Simulation summary

NiAs-type PtBi [P63/mmc], dilute Mn solute | DFT (r2SCAN) (remark: it replaces Bi; with a chemical potential of -0.56 eV for the replaced atom) | heat of solution ΔH$_{sol}$ from the pure element -0.67 eV
Sr3ZnPdO6 [R-3c], interstitial O, in the growth that favours it most | r2SCAN with HSE06 band edges | ΔH$_{f}$ (E$_{F}$ = E$_{VBM}$ + E$_{g}$/2) 2.16 eV
chalcopyrite AgAlS$_{2}$(102) slab [#122], S termination above Ag$_{2}$Al$_{2}$S$_{2}$, from the bulk band edges | hybrid DFT (HSE06) | ionisation energy 6.93 eV
WSeS [#164], N$_{Se}$ defect | r2SCAN+rVV10 with HSE06 band edges | no. of unpaired e⁻ (charge 0) 1 | no. of unpaired e⁻ (charge -1) 0.00